First-principles data

## orthorhombic Tl2Pd3S4 (Fmmm)
r2SCAN+rVV10 results
energy of the cheapest swap of two unlike atoms: 2.43 eV

## K2PtCl6-type Rb2ZrCl6
r2SCAN+rVV10 results
density: 3.10 g/cm³
energy above competing phases: -133 meV/atom
cohesive energy: 4.07 eV/atom
experiment: density 2.94 g/cm³ (298 K)

## tetragonal In2GeTe (I-42d), compare: mixture
PBEsol against the same mixture relaxed again results
energy in PBEsol above the mixture of its competing phases: 42 meV per atom

## trigonal Pt2InSe3 (P-3m1)
r2SCAN+rVV10 results
density: 9.73 g/cm³
energy above competing phases: 8 meV/atom
cohesive energy: 4.34 eV/atom
states at Fermi level: 0.26 per eV per atom